Q: What does DFT-PBEsol give for tetragonal Ta4Ru [I4/m, No. 87]?
A: The bulk elastic modulus is 235 GPa.

Q: What does DFT-HSE06 give for SrCa3Co2Ag2N2 [Fmmm]?
A: The bulk elastic modulus is 74 GPa.

Q: What does DFT-PBEsol give for cubic YAuPd4 [F-43m, No. 216]?
A: The bulk elastic modulus is 159 GPa.

Task: estimate the DFT-PBEsol result for Nb2Au4Cd3 [P-3m1].
Answer: bulk elastic modulus 143 GPa

Q: What does DFT-r2SCAN give for cubic W4PdGaS8 [F-43m, No. 216]?
A: The bulk elastic modulus is 129 GPa.

Task: estimate the rVV10 result for triclinic C6H22F4N2Sn [P-1, No. 2].
Answer: bulk elastic modulus 14 GPa

Task: estimate the DFT-r2SCAN result for PtTi [P213].
Answer: bulk elastic modulus 170 GPa

Q: What does DFT-PBEsol give for orthorhombic VFeCoNi [Pmmm, No. 47] (remark: doubtful)?
A: The bulk elastic modulus is 235 GPa.

Q: What does DFT-HSE06 give for tetragonal Nb3Mo2Al [P4/mmm, No. 123]?
A: The bulk elastic modulus is 200 GPa.

Q: What does EAM (force field) give for FeCu3Ni3 [R3m]?
A: The bulk elastic modulus is 141 GPa.

Task: estimate the SevenNet-l3i5 (machine-learned potential) result for orthorhombic Sr2RhZn [Amm2, No. 38].
Answer: bulk elastic modulus 38 GPa

Task: estimate the PET-OMat-S (machine-learned potential) result for LaPd3Ge [Imma].
Answer: bulk elastic modulus 88 GPa

Q: What does PET-OMAD-S (machine-learned potential) give for cubic ordered Sc0.25In0.75N [Pm-3m, No. 221]?
A: The bulk elastic modulus is 183 GPa.

Task: estimate the SevenNet-l3i5 (machine-learned potential) result for tetragonal BaLaTi2N5 [P4/mmm, No. 123].
Answer: bulk elastic modulus 152 GPa

Q: What does PET-MAD-S 1.6 (machine-learned potential) give for La2NSeF [C2/m]?
A: The bulk elastic modulus is 62 GPa.

Task: estimate the PET-OMat-S (machine-learned potential) result for CrAg3 [Pm-3m].
Answer: bulk elastic modulus 80 GPa